Mg₂Ge₂As₃P (C2, no. 5) by r²SCAN -> enthalpy of formation -0.37 eV/atom
RuPt (P4/mmm, no. 123), +3.38% shear deformation between [001] and [100] by rSCAN -> computed bandgap energy 0.00 eV
Ge₅SiC₄ (R3m, no. 160) by r2SCAN+rVV10 -> volume per atom 13.7 A^3/atom
LiReO₄ (I4₁cd, no. 110) by HSE -> bulk modulus B 26 GPa
BaCaAg₂As₂ (P3̄m1, no. 164), +0.75% strain applied along the [112̄0] axis by GW (G0W0 from HSE06) -> computed bandgap energy 0.46 eV
CaCu₆As₂ (P4/mmm, no. 123) by r²SCAN -> electronic DOS in a window of about ±0.2 eV centered on the Fermi energy 0.299 states/eV per atom
C₂₀H₁₀Cl₈O₄ (P1̄, no. 2) by SevenNet-l3i5+D3(BJ) (machine-learned potential) (remark: without LO-TO splitting) -> maximum zone-center phonon frequency (no LO-TO splitting) 3191 1/cm
Eu₂Au₄GaGe₃ (P4̄m2, no. 115) by MACE-MPA-0 (machine-learned potential) (remark: without LO-TO splitting) -> maximum zone-center phonon frequency (no LO-TO splitting) 192 1/cm